optB88-vdW//rev-vdW-DF2 run on CCHC(O)O on the (111) surface of platinum (remark: the same calculation in rev-vdW-DF2 missed its lab check) finished: ΔEf (vs. CH4(g), H2O(g), H2(g)) = 4.51 eV
r²SCAN run on AuCu in P4/mmm, tetragonal, (110) surface plane, L10 structure, 17.1 Å slab, relaxed in the 1×1 cell, cut between atomic planes 1.42 Å apart, with Cu outermost on one side and Au on the other, on the side cut with Au outermost, for the Cu atom 1.37 Å below the outermost atom finished: outward relaxation relative to the bulk-terminated position = 0.09 Å, in-plane displacement from the bulk position = 0.00 Å, Bader charge = 0.38 e, d_min(Cu-Au) = 2.668 Å